Formula; Symmetry; Case; Theory; Result
NaTaBr6; C2/m; -; HSE06+D3; average layer-to-layer distance 5.784 angstrom
Cu₃LiMnSe₄; P4̄3m; bismuth on the manganese site (BiMn), on 1 of 4 sublattice sites; DFT (LDA); "density of states within about 0.4 eV of the Fermi energy 0.439 states/eV per atom; spin polarization near the Fermi level 67.97 %; net spin magnetic moment per cell 8.208 μ_B; maximum local spin moment 3.066 μ_B"
AlRu₄Ta₃; P4/mmm; germanium on the aluminum site (GeAl), on 1 of 4 sublattice sites; DFT (r2SCAN); "a-axis length 3.064 angstrom; c-axis lattice parameter 12.95 angstrom; mean dopant–neighbour distance over the 8 closest atoms 2.624 angstrom; relative change in mean atomic volume 0.056 %"
BaIr2In5; Immm; (100) surface, 10.9 Å film; r²SCAN+rVV10+SOC; density of states within about 0.2 eV of the Fermi energy 0.548 states/eV per atom
Mg₃SSe₂SnTe; Cm; -; MN15; median photon energy hν for optical transitions 6.227 eV
AgAl₃Ge₂Y₃(101̄0); P6̄2m; film 18.1 angstroms in thickness; BLYP; density of states within about 0.2 eV of the Fermi energy 0.465 states/eV per atom
AuTlS2; P4/mbm; (100) surface, 14.8 Å film; hybrid DFT (HSE06); calculated band-gap energy 0.93 eV
indium gallium zinc oxide; R3m; manganese on the zinc site (MnZn), on 1 of 4 sublattice sites; HLE16; "net spin magnetic moment per cell 5 μ_B; maximum local spin moment 4.628 μ_B"